First-principles data

## (010) Mg5NbRh4 surface (Cmmm, no. 65), sites: 2
RPA, on RPBE's structures results
CO adsorption energy E_ads calculated within the random-phase approximation (RPA): -0.16 eV

## (111) HfZn2Al surface (P4/mmm, no. 123), sites: 2
RPA, on RPBE's structures results
CO adsorption energy E_ads calculated within the random-phase approximation (RPA): -1.23 eV

## (100) CoNi3Ge4 surface (Pmn2_1, no. 31), sites: 2
RPA, on RPBE's structures results
CO adsorption energy E_ads calculated within the random-phase approximation (RPA): -1.26 eV

## (112) Li2PdAl surface (P4_2/mmc, no. 131)
RPA, on RPBE's structures results
CO adsorption energy E_ads calculated within the random-phase approximation (RPA): -0.57 eV

## AgTaO3 (R-3), (0001) surface, sites: 1
RPA, on RPBE's structures results
CO adsorption energy E_ads calculated within the random-phase approximation (RPA): -0.37 eV

## (0001) Ni2Te surface (P-3m1, no. 164), sites: 2
RPA, on RPBE's structures results
CO adsorption energy E_ads calculated within the random-phase approximation (RPA): -0.05 eV

## (0001) Ca2Pt3Ga surface (R-3m, no. 166), sites: 2
RPA, on RPBE's structures results
CO adsorption energy E_ads calculated within the random-phase approximation (RPA): -1.24 eV

## (110) Sc2HfTiIr4 surface (Immm, no. 71), sites: 2
RPA, on RPBE's structures results
CO adsorption energy E_ads calculated within the random-phase approximation (RPA): -1.60 eV

## (001) SrIr4Al2Si2 surface (P4/mmm, no. 123), sites: 2
RPA, on RPBE's structures results
CO adsorption energy E_ads calculated within the random-phase approximation (RPA): -0.49 eV

## (101) L10 PtZn surface, sites: 2
RPA, on RPBE's structures results
CO adsorption energy E_ads calculated within the random-phase approximation (RPA): -1.17 eV

## (010) Nb3W2Si3C surface (C2/m, no. 12)
RPA, on RPBE's structures results
CO adsorption energy E_ads calculated within the random-phase approximation (RPA): -1.42 eV

## (001) ThPd5Ga2 surface (I4/mmm, no. 139), sites: 2
RPA, on RPBE's structures results
CO adsorption energy E_ads calculated within the random-phase approximation (RPA): -0.02 eV

## (001) Rh5In3 surface (Cmmm, no. 65)
RPA, on RPBE's structures results
CO adsorption energy E_ads calculated within the random-phase approximation (RPA): -1.49 eV

## Ti2Ir3Al (C2/m), (310) surface, sites: 2
RPA, on RPBE's structures results
CO adsorption energy E_ads calculated within the random-phase approximation (RPA): -1.40 eV

## ScMg2Rh3 (P-3m1), (11-20) surface
RPA, on RPBE's structures results
CO adsorption energy E_ads calculated within the random-phase approximation (RPA): -1.83 eV

## (01-12) Sc3Ti5N8 surface (R-3m, no. 166)
RPA, on RPBE's structures results
CO adsorption energy E_ads calculated within the random-phase approximation (RPA): -0.33 eV